Computed values

formula	system	functional	remark	core-level Rh 3d5/2 binding energy (from the Fermi level, calibrated to one measured line) [eV]	core-level Rh 3d5/2 binding-energy shift (relative to the substrate's own line) [eV]
bare Rh(111) surface	surface Rh atom (bonded to 9 Rh, and to Cl and Nb of the adsorbate; 0.2 Å above the adsorbate-free surface's top heavy atom; one of 2 alike) beside intact adsorbed NbCl5, coverage 1.01 per nm²	PBEsol ΔSCF on r2SCAN+rVV10 geometries	its lab check passed, but had no case like this; at best metastable, as a reacted form is lower	307.01	-0.21